Crystal  Symmetry  Case  Theory  Remark  Result  measured
Ca3CoRhO6  R-3c  -  DFT-LDA  -  mean density of states in a window of roughly ±0.4 eV centred on EF 0.486 states/eV per atom; spin polarization near EF -47.63 %; highest spin moment of any atom 2.648 μ_B  ordered moment = 3.7 μB (for Co, along c, ordered trigonal prismatic Co site, neutron diffraction)
(11-20)-oriented In3Al2PSb4 surface  R3m  t_film = 6.6 Å  PBEsol+D3  doubtful: it includes the strain energy of another functional's geometry  surface energy per unit area 0.69 J m⁻²  -
rock-salt InN  Fm-3m  -  DFT (PBEsol)  -  mean density of states in a window of roughly ±0.4 eV centred on EF 0.187 states/eV per atom  -
AgFeS2O8  C2/m  neutral point defect O_i, simulation box of 36 atoms  PBEsol+DMFT  not the ground state  maximum long-time d-shell magnetic moment in the paramagnetic phase 4.740 μ_B; instantaneous d-shell moment (maximum over sites) 4.765 μ_B  -
V7Ni6  R-3m  Hf substituting for V (6-fold site), 1 in 28  DFT (PBEsol)  -  energy of substitution 0.69 eV  -
Co2N  P-31m  -  PBEsol+DMFT  -  maximum long-time d-shell magnetic moment in the paramagnetic phase 0.303 μ_B; instantaneous d-shell moment (maximum over sites) 1.538 μ_B; quasiparticle mass enhancement 1/Z 1.673  -
TiAlNb2C4  C2/m  (010) surface, 6.2 Å film  HSE12s  -  calculated bandgap energy 0.00 eV  -
(10-11)-oriented RaAs2O6 surface  P-31m  t_film = 7.0 Å  HISS  -  calculated minimum vertical band gap 5.985 eV  -
V3GeO8  Immm  -  DFT (PBEsol)  -  mean density of states in a window of roughly ±0.4 eV centred on EF 0.455 states/eV per atom; spin polarization near EF 85.15 %; highest spin moment of any atom 1.157 μ_B  -
(010)-oriented In3AlN3P surface  Cm  t_film = 3.6 Å  DFT (r2SCAN)  -  average nearest-neighbor distance ⟨dNN⟩ 1.880 angstrom; geometric slab thickness excluding atomic radii 3.379 angstrom; minimum interatomic distance 1.214 angstrom  -
SrLaTeSe  R3m  neutral point defect Se_Te, pure-element reservoirs, 28-atom supercell  hybrid DFT (HSE06)  doubtful: it includes the strain energy of another functional's geometry  defect formation enthalpy ΔHf -0.58 eV  -
Hf6MnAs2  P-62m  -  DFT-LDA  -  magnetic moment per atom 0.06 μ_B/atom  -
Cu3AgCd2I8  C2  -  hybrid DFT (HSE06)  -  mean nearest-neighbour (NN) distance of silver for a coordination number of 4 2.842 angstrom; mean nearest-neighbour (NN) distance of copper for a coordination number of 4 2.655 angstrom  -
Sc3Te2Se2  P-1  point defect Y_Sc (next to 3 Se and 3 Te), 1 of 12 replaced  DFT (r2SCAN)  -  a-axis lattice constant 3.949 angstrom; unit-cell parameter b 6.850 angstrom; cell length c 7.064 angstrom; ⟨d⟩ from the doped site to its 6 NNs 2.924 angstrom; relative change in volume per atom 1.445 %  -
CsCl-type RhIn  Pm-3m  point defect Pb_Rh, 1 of 16 replaced  DFT (PBEsol)  -  energy of substitution 3.30 eV  -
CsGaSe2  C2  neutral point defect V_Se (4-fold site), simulation box of 32 atoms  DFT (PBEsol)  -  calculated largest energy gap near the Fermi level 1.818 eV; calculated E_gap (HOMO-LUMO) 1.818 eV  -